compound, space group, system, method, remark, result
AgAuSc2O4, P2/m, -, r2SCAN+rVV10, -, bulk modulus 147 GPa
Ir2PtCsTe6, P-31m, -, r2SCAN+rVV10, -, net magnetic moment 0.00 μB per atom
NaAcS2, R-3m, -, DFT (r2SCAN), -, formation energy -2.10 eV per atom
NiIrP6, C2/m, -, DFT (r2SCAN), -, volume 15.6 Å³ per atom
Ba3Hf2O7, I4/mmm, -, a fit to the RPA's screening (on r2SCAN's bands), -, inverse range of the screening 1.40 Å⁻¹
CaHf3N5, Cmcm, -, DFT (r2SCAN), -, density 9.31 g/cm³; energy above competing phases 150 meV/atom; cohesive energy 6.65 eV/atom; states at Fermi level 0.30 per eV per atom
Mg3AsN, I4/mcm, neutral N vacancy, DFT (r2SCAN), unsure, change of the net moment by a vacancy 0.00 μB
spurrite (Ca5Si2O11C), -, -, hybrid DFT (HSE06), -, theoretical band gap 6.39 eV
Al3Co2La, Cmcm, -, DFT (r2SCAN), -, density 5.50 g/cm³; energy above competing phases 56 meV/atom; cohesive energy 4.48 eV/atom; states at Fermi level 0.35 per eV per atom
Ir8Bi3Sr9O36, R3, -, hybrid DFT (HSE06), -, theoretical band gap 0.56 eV
Tc5Si3, I4/mcm, -, DFT (r2SCAN), -, bulk modulus 282 GPa
Sn6As4OS, Pm, -, DFT (r2SCAN), -, volume 24.3 Å³ per atom
ordered BeSe0.75S0.25, Pmn21, -, DFT (r2SCAN), -, volume 16.5 Å³ per atom
Ni4KP3, P4/mmm, -, DFT (r2SCAN), -, bulk modulus 72 GPa
AlReSi, P4/nmm, -, hybrid DFT (HSE06), -, theoretical band gap 1.02 eV
OsNi30Si9, Cm, -, DFT (r2SCAN), -, density 8.67 g/cm³; energy above competing phases 38 meV/atom; cohesive energy 5.10 eV/atom; states at Fermi level 0.62 per eV per atom